Simulation summary

When the reaction O-H* + InMe3 → O-InMe2* + CH4 (first ligand exchange) on hydroxylated monoclinic ZrO2(-111), with 2.3 terminal OH, 2.3 bridging OH and 2.3 H2O per nm² (1.33 nm² cell) is calculated with rev-vdW-DF2//r2SCAN+rVV10 (remark: r2SCAN+rVV10 missed its lab check on barriers), the transition-state energy (relative to the separated reactants) is -0.24 eV and the reverse barrier (from the adsorbed products) is 1.89 eV.
When the reaction O-H* + AlMe3 → O-AlMe2* + CH4 (first ligand exchange) on GaN(0001) surface with OH on three out of every four top Ga atoms and H<sub>2</sub>O on the fourth (1.05 nm² cell) is calculated with HSE06-D3(BJ)//r2SCAN+rVV10 (remark: r2SCAN+rVV10 missed its lab check on barriers; the polar slab has an unscreened field), the transition-state energy (relative to the separated reactants) is -0.98 eV and the reverse barrier (from the adsorbed products) is 2.05 eV.
When the reaction B-N + CH3OH → B-OCH3 + H-N of one molecule with one B-N bond in amorphous SiBCN (hydrogen content 8 at.%, cell composition Si<sub>28</sub>B<sub>24</sub>N<sub>54</sub>C<sub>8</sub>H<sub>10</sub>) (mean over 3 typical bonds) is calculated with r2SCAN on r2SCAN+rVV10 geometries (remark: barely checked against measurements; the glass is a bond-switching model; this glass's gap and easiest reactions may be those of defects; probably about 0.2 eV too low, to judge by coupled cluster on molecules; many such bonds gave no path; at some sites the attacked bond doesn't fully break; at some sites the H passes by way of another atom), the transition-state energy (relative to the free gas and the empty glass) is 1.82 eV and the activation barrier (from the molecule's lowest state beside the bond) is 2.16 eV.
We ran r2SCAN on r2SCAN+rVV10 geometries on the reaction B-O + HCl → B-Cl + H-O of one molecule with one B-O bond in borosilicate glass with a 4:15 molar ratio of boron to silicon (model composition Si<sub>30</sub>B<sub>8</sub>O<sub>72</sub>) (lowest found in a search over such bonds) (remark: barely checked against measurements; the glass is a bond-switching model; probably about 0.2 eV too low, to judge by coupled cluster on molecules; the attacked bond doesn't fully break) and found that its transition-state energy (relative to the free gas and the empty glass) is 0.67 eV.
When the reaction Si-O + H2S → Si-SH + H-O of one molecule with one Si-O bond in amorphous Si2N2O (at one 1.63 Å bond picked for a low transition state, with the attacked Si bonded to 3 O and 1 N, and the leaving O to 2 Si at an angle of 122° to the bond) is calculated with rev-vdW-DF2 on r2SCAN+rVV10 geometries (remark: barely checked against measurements; a learned potential made the glass; probably about 0.2 eV too low, to judge by coupled cluster on molecules; the attacked bond doesn't fully break), the transition-state energy (relative to the free gas and the empty glass) is 1.13 eV and the activation barrier (from the molecule's lowest state beside the bond) is 1.04 eV.
We ran PBE0-D3(BJ) on r2SCAN+rVV10 geometries on the reaction Si-C + HBr → Si-Br + H-C of one molecule with one Si-C bond in organosilicate glass (SiCOH) with 25% of the bridging O atoms replaced by CH<sub>2</sub> (Si<sub>32</sub>C<sub>16</sub>O<sub>48</sub>H<sub>32</sub> supercell) (at one 1.84 Å bond picked as typical, with the attacked Si bonded to 3 O and 1 C, and the leaving C to 2 H and 2 Si at angles of 110°, 110° and 110° to the bond) (remark: barely checked against measurements; the glass is a bond-switching model; probably about 0.2 eV too low, to judge by coupled cluster on molecules) and found that its transition-state energy (relative to the free gas and the empty glass) is 1.78 eV and its activation barrier (from the molecule's lowest state beside the bond) is 2.33 eV.
We ran rev-vdW-DF2//r2SCAN+rVV10 on the reaction O-Co(C5H5)* + MeOH → O-Co(OMe)* + CpH (co-reactant's ligand exchange; following O-H* + CoCp2 → O-Co(C5H5)* + CpH; the grafted Co is bonded to one O and one OH of the surface) on hydroxylated α-cristobalite SiO<sub>2</sub>(101) with 4.9 single silanols per nm² (1.63 nm² cell) (remark: r2SCAN+rVV10 missed its lab check on barriers; a spin crossing wasn't calculated; the reference surface isn't in its lowest form; the reference surface relaxed to a lower form) and found that its transition-state energy (relative to the separated reactants) is 0.17 eV and its reverse barrier (from the adsorbed products) is 0.71 eV.
We ran r2SCAN+rVV10 on the reaction Sr-O + NH3 → Sr-NH2 + H-O of one molecule with one Sr-O bond in SrTiO<sub>3</sub> with an amorphous structure (at one 2.5 Å bond picked as typical, with the attacked Sr bonded to 8 O, and the leaving O to 1 Ti and 4 Sr at angles of 87°, 95°, 104° and 105° to the bond) (remark: barely checked against measurements; a learned potential made the glass; other bonds change too; probably about 0.2 eV too low, to judge by coupled cluster on molecules; the search is unsure in glasses with a metal; the attacked bond doesn't fully break) and found that its transition-state energy (relative to the free gas and the empty glass) is 1.73 eV.
We ran r2SCAN on r2SCAN+rVV10 geometries on the reaction Si-H + CH3OH → Si-OCH3 + H2 of one molecule with one Si-H bond in hydrogenated amorphous silicon, with 10% H (modelled as H12Si108) (at one 1.5 Å bond picked for a low transition state, with the attacked Si bonded to H at 1.50, Si at 2.35, Si at 2.45 and Si at 2.49 Å, and the leaving H to 1 Si) (remark: barely checked against measurements; a learned potential made the glass; other bonds change too; some cells of the glass have a lower form; probably about 0.2 eV too low, to judge by coupled cluster on molecules; counted from a lower form of the glass) and found that its transition-state energy (relative to the free gas and the empty glass) is 1.62 eV.
We ran HSE06-D3(BJ)//r2SCAN+rVV10 on the reaction O-Ti(NMe2)3* + O3 → O-Ti(NMe2)2(NMeCH2-OOOH)* (oxidant's insertion; following O-H* + Ti(NMe2)4 → O-Ti(NMe2)3* + HNMe2; the grafted Ti is bonded to one O of the surface) on hydroxylated anatase TiO2(001), with 4.7 terminal OH per nm² (1.28 nm² cell) (remark: not checked against measurements; one determinant describes ozone poorly; the starting surface has a lower form) and found that its transition-state energy (relative to the separated reactants) is -0.36 eV and its reverse barrier is 2.08 eV.